Computed values

crystal  symmetry  system  functional  remark  result  measured
Ag2SrSiS3Se  P1, No. 1  -  MACE-MPA-0+D3(BJ) (machine-learned potential)  -  bulk modulus B0 52 GPa  -
lanthanum orthotantalate  Pbca, No. 61  (001) biaxial strain, ε = -1.2%  PET-OMAD-S (machine-learned potential)  doubtful  strain energy 4.239 meV per atom; average in-plane normal stress (+ tensile, − compressive) -4.184 GPa  -
MgSn3  Pm-3m  -  MVS  -  computed band gap 0.00 eV  -
A15 AuV3  -  -  r²SCAN  -  a-axis length 4.845 Å; D_calc 10.22 g/cm^3; average nearest-neighbour interatomic distance 2.494 Å; shortest V–X distance (X in the first shell) 2.422 Å; longest V–X distance (X = first-shell neighbor) 2.967 Å  a = 4.88 Å (A15)